First-principles data

β-Si3N4(0001) with 6.0 NH2 and 6.0 NH per nm², Hf atom (in a molecule with no bond to the surface; bonded to O and 11 C) of intact adsorbed Hf(MeCp)2Me(OMe), coverage 0.67 per nm² by r²SCAN+rVV10 => internuclear distance of the hafnium-oxygen bond 1.93 Å, length of the shortest hafnium–carbon bond 2.25 Å, largest bond length d(Hf–C) 2.56 Å, height along the surface normal, measured from the adsorbate-free slab's topmost heavy atom 4.0 Å